RbLiGeF6 [P312], +1.2% shear strain between [0001] and [1-100]; r2SCAN+D3(BJ); mean electronic relative permittivity: 1.866; long-wavelength refractive index (mean over directions): 1.366
KIrTe2 [P-3m1]; PBEsol (remark: doubtful); mean electronic relative permittivity: 12.72; long-wavelength refractive index (mean over directions): 3.566
Ca3SnF2 [Cmcm]; r2SCAN (remark: doubtful); mean electronic relative permittivity: 9.123; long-wavelength refractive index (mean over directions): 3.020
Ga5AlP6 [P3m1]; SG4; mean electronic relative permittivity: 10.29; long-wavelength refractive index (mean over directions): 3.208; birefringence (extraordinary less ordinary index): -0.016
Ba2SrV2O8 [R-3m]; PBEsol; mean electronic relative permittivity: 3.998; long-wavelength refractive index (mean over directions): 1.999; birefringence (extraordinary less ordinary index): 0.029
Mg2Zn3STe4 [R3m], +1.5% biaxial strain in the (11-20) plane, other dimensions held; PBEsol (remark: doubtful); mean electronic relative permittivity: 7.362; long-wavelength refractive index (mean over directions): 2.713
Ga4P3As [P3m1], +1% biaxial strain in the (11-20) plane; PBEsol (remark: doubtful); mean electronic relative permittivity: 11.09; long-wavelength refractive index (mean over directions): 3.330
RbNaMg2P2 [P4mm]; PBEsol (remark: doubtful); mean electronic relative permittivity: 6.701; mean lattice thermal conductivity at 300 K: 1.513 W/(m K); lattice thermal conductivity across the c axis at 300 K: 1.977 W/(m K); lattice thermal conductivity along the c axis at 300 K: 0.585 W/(m K); mean lattice thermal conductivity at 300 K with a single isotope of each element: 1.527 W/(m K); long-wavelength refractive index (mean over directions): 2.589
6H-ZnS [P63mc]; AK13; mean electronic relative permittivity: 4.784; long-wavelength refractive index (mean over directions): 2.187; birefringence (extraordinary less ordinary index): 0.007; vs measured: ZnS (phase not stated): refractive index = 2.35 (nominal, over 0.4-20 um); ZnS (sphalerite, F-43m): electronic permittivity = 5.2; ZnS (wurtzite, P63mc): size of the birefringence = 0.02
Al2Ga3N3O3 [Pmm2]; r2SCAN; mean electronic relative permittivity: 3.880; long-wavelength refractive index (mean over directions): 1.970
Cs2SrGe2Se2S2 [C2/m], on the lattice of Cs2SrSn2Se2S2; r2SCAN (remark: doubtful); mean electronic relative permittivity: 4.867; long-wavelength refractive index (mean over directions): 2.206
KRb3AuICl2 [Pm]; r2SCAN; mean electronic relative permittivity: 2.706; long-wavelength refractive index (mean over directions): 1.645
Li2GeI4 [C2/m], on the lattice of Li2SnI4; PBEsol; mean electronic relative permittivity: 5.042; long-wavelength refractive index (mean over directions): 2.245
Cd2GeSiAs2P2 [C2]; r2SCAN (remark: doubtful); mean electronic relative permittivity: 11.31; long-wavelength refractive index (mean over directions): 3.364
Al5Ga3O12 [P1]; PBEsol (remark: doubtful: the cell isn't fully relaxed); mean electronic relative permittivity: 3.898; long-wavelength refractive index (mean over directions): 1.974
CaSnSe2 [R-3m]; PBEsol (remark: doubtful); mean electronic relative permittivity: 10.02; long-wavelength refractive index (mean over directions): 3.166
SrClBr [R-3m], +0.5% biaxial strain in the (11-20) plane; r2SCAN+D3(BJ)-ATM; mean electronic relative permittivity: 2.924; long-wavelength refractive index (mean over directions): 1.710
aluminum monoxide [Imm2]; PBEsol; mean electronic relative permittivity: 4.447; long-wavelength refractive index (mean over directions): 2.109
KAgCdSe2 [P2/c]; PBEsol; mean electronic relative permittivity: 5.660; long-wavelength refractive index (mean over directions): 2.379
CaMg5N4 [C2]; HLE16; mean electronic relative permittivity: 5.369; long-wavelength refractive index (mean over directions): 2.317
CsNaSe [P4/nmm]; PBEsol; mean electronic relative permittivity: 4.237; long-wavelength refractive index (mean over directions): 2.058; birefringence (extraordinary less ordinary index): -0.007
NaLuTe2 [R-3m]; PBEsol; mean electronic relative permittivity: 7.825; long-wavelength refractive index (mean over directions): 2.797
Sr2ScNbO6 [R-3], on the lattice of Sr2ScBiO6; PBEsol; mean electronic relative permittivity: 4.988; long-wavelength refractive index (mean over directions): 2.233; birefringence (extraordinary less ordinary index): -0.020
Pb2CdS2Se [P-3m1]; PBEsol (remark: doubtful); mean electronic relative permittivity: 15.70; long-wavelength refractive index (mean over directions): 3.963
calcium stannate [R-3]; LDA; mean electronic relative permittivity: 3.859; long-wavelength refractive index (mean over directions): 1.964; birefringence (extraordinary less ordinary index): -0.088
Fr3At2IBr3Cl3 [Cm]; PBEsol; mean electronic relative permittivity: 3.850; long-wavelength refractive index (mean over directions): 1.962
RbNaTeI6 [P312]; PBEsol; mean electronic relative permittivity: 4.230; long-wavelength refractive index (mean over directions): 2.057
Ag2Ga2SSe3 [C2]; r2SCAN+D3(BJ)-ATM (remark: doubtful); mean electronic relative permittivity: 7.314; long-wavelength refractive index (mean over directions): 2.704
MgGaAlSeS2Te [P1], -1.6% biaxial strain in the (001) plane; SOGGA; mean electronic relative permittivity: 6.122; long-wavelength refractive index (mean over directions): 2.474
Mg2SiGeAs4 [I-4]; PBEsol (remark: doubtful); mean electronic relative permittivity: 11.20; long-wavelength refractive index (mean over directions): 3.347
Mg2Be3STe4 [R3m]; PBEsol (remark: doubtful); mean electronic relative permittivity: 6.665; long-wavelength refractive index (mean over directions): 2.582
Al4NP2As [Pmm2], -1% uniaxial strain along [001]; r2SCAN+D3(BJ)-ATM (remark: doubtful); mean electronic relative permittivity: 7.714; long-wavelength refractive index (mean over directions): 2.777